First-principles data

When rhombohedral Ba3Sr3Cu3Sn3SbSe16 in R3c (temperature: 300) is calculated with Boltzmann equation in PET-MAD, on a structure that the potential relaxed and DFT didn't, the share of the lattice thermal conductivity that is tunnelling between modes at 300 K by the Boltzmann equation in a learned potential is 34.87 %, the share of the heat-carrying phonons' scattering that is by four-phonon collisions at 300 K by the Boltzmann equation in a learned potential is 6.7 %, the free path beyond which half of the heat is carried at 300 K by the Boltzmann equation in a learned potential is 34.1 nm, the lattice thermal conductivity along a at 300 K by the Boltzmann equation in a learned potential is 0.54 W/(m K), the lattice thermal conductivity along b at 300 K by the Boltzmann equation in a learned potential is 0.54 W/(m K) and the lattice thermal conductivity along c at 300 K by the Boltzmann equation in a learned potential is 0.64 W/(m K).
We ran phonons alone in r2SCAN, at 300 K on tetragonal barium platinum silicide (BaPt3Si) in P4mm and found that its mean free path of electrons at 300 K in r2SCAN is 27.7 nm.
When BeTe in F-43m is calculated with r2SCAN, without spin-orbit coupling, averaged at 300 K, the mean hole mass is 0.41 mₑ.
When tetragonal sodium iridium boride (Na3IrB) in P4/nmm is calculated with r²SCAN, the width of the hyperbolic range of photon energy is 0.00 eV, the chroma C* is 18, the lightness L* is 78, the redness a* is 4, the yellowness b* is 17 and the least plasma energy over polarisations is 1.85 eV.
When BaGe2PN5 in Pna21 is calculated with r2SCAN+rVV10, the density is 5.35 g/cm³, the energy above competing phases is 33 meV/atom and the cohesive energy is 4.90 eV/atom.
When orthorhombic indium gallium sulfide (InGa4S5) in Pnnm is calculated with r2SCAN+rVV10, the theoretical band gap is 1.99 eV.
When HoYO2(O2) in Cm (temperature: 300) is calculated with r²SCAN, the lattice thermal conductivity along c at 300 K by the Boltzmann equation in r2SCAN is 12.80 W/(m K).
We ran r2SCAN+rVV10, from the optical spectrum on cubic barium bismuth oxide (Ba2BiO) in Fd-3m and found that its plasma energy of the free electrons is 1.86 eV.
When Pt2GeTe in Pmc21 is calculated with r2SCAN+rVV10, the volume is 19.8 Å³ per atom.
We ran TASK on delafossite YCuO2 in R-3m and found that its theoretical excess of the least direct gap over the band gap in TASK is 0.08 eV.
When trigonal CuBe4O4F in P3m1 is calculated with r2SCAN+U, the shear modulus is 66 GPa and the Young's modulus is 178 GPa.
When rhombohedral Mg3TeO6 in R-3 is calculated with r²SCAN, the volume is 11.0 Å³ per atom.